DFT results

RPBE ΔSCF on r2SCAN+rVV10 geometries run on clean Mo(110), surface Mo atom (bonded to H and 10 Mo, and to C and Ga of the adsorbate; 0.2 Å above the adsorbate-free surface's top heavy atom) beside reacted GaEt3 (split into C4H10Ga (on Mo) and C2H5 (on Mo)), coverage = 0.89/nm2 (remark: its lab check passed, but had no case like this; other products may be lower) finished: binding energy of the Mo 3d5/2 photoemission line (zero at the Fermi level, calibrated using one measured line) = 227.95 eV, XPS chemical shift of Mo 3d5/2 from the substrate component = 0.05 eV